Computed values

formula, space group, system, method, remark, result
Rb6BiAsS8, P-43m, -, DFT-PBEsol, -, directionally averaged hole effective mass (harmonic mean) 2.544 m_e; Γ-point frequency of the computational cell's topmost phonon branch 377.4 1/cm
Ag1 F4 K3, No. 194, -, DFT-r2SCAN, doubtful, directionally averaged hole effective mass (harmonic mean) 2.366 m_e
MgAg2SiTeS3, Cm, -, DFT-HSE06, -, directionally averaged hole effective mass (harmonic mean) 0.778 m_e
Ga1 In1 O5 Sr2, No. 46, -, DFT-r2SCAN, doubtful, directionally averaged hole effective mass (harmonic mean) 0.717 m_e
PbSnTe2, Amm2, "sheet, 2 layers", r2SCAN+rVV10, -, directionally averaged hole effective mass (harmonic mean) 0.119 m_e
F2 Fr3 H1, No. 164, -, DFT-HSE06, -, directionally averaged hole effective mass (harmonic mean) 6.981 m_e
La1 N2 O1 Ta1, No. 26, -, optB88-vdW, doubtful, directionally averaged hole effective mass (harmonic mean) 1.539 m_e
As1 K4 Li2 Sb1, No. 38, -, DFT-PBEsol, -, directionally averaged hole effective mass (harmonic mean) 1.803 m_e; Hill-averaged shear modulus GH 9.09 GPa; isotropic Young's modulus in the Voigt–Reuss–Hill (VRH) scheme 23.03 GPa; Γ-point frequency of the computational cell's topmost phonon branch 470.1 1/cm; Poisson's ratio (Hill) 0.267; aggregate compressional wave velocity VP 3.477 km/s
Br4 Co1 Cr3 Te4, No. 1, -, rVV10, -, directionally averaged hole effective mass (harmonic mean) 0.886 m_e; maximum site-projected spin moment 3.061 μ_B; CoTeBr–CrTeBr mixing energy (C2/m endmembers as reference) 17.94 meV atom⁻¹
Hf3 Se8 Zr1, No. 1, -, rev-vdW-DF2, -, directionally averaged hole effective mass (harmonic mean) 0.269 m_e
Hf4SnS10, C2/m, "sheet, 2 layers", r2SCAN+D3(BJ), -, directionally averaged hole effective mass (harmonic mean) 0.360 m_e
Pb3 S1 Se2 Te1 Zn1, No. 38, -, DFT-HSE06, doubtful: it relaxed to a cell whose proportions differ from the given one's by over 8%, directionally averaged hole effective mass (harmonic mean) 0.286 m_e; Pb3ZnSTe3–Pb3ZnSSe3 mixing energy (Amm2 endmembers as reference) 29.01 meV atom⁻¹
Al2PSb, Fdd2, -, rSCAN, -, directionally averaged hole effective mass (harmonic mean) 0.332 m_e
F2 Hf1 O6 P2, No. 164, -, SCAN+rVV10, doubtful, directionally averaged hole effective mass (harmonic mean) 2.117 m_e
Ni3CdO7, R-3, -, GAM, doubtful, directionally averaged hole effective mass (harmonic mean) 8.595 m_e
Bi1 F1 O2 Pb1, No. 11, -, DFT-r2SCAN, doubtful, directionally averaged hole effective mass (harmonic mean) 1.962 m_e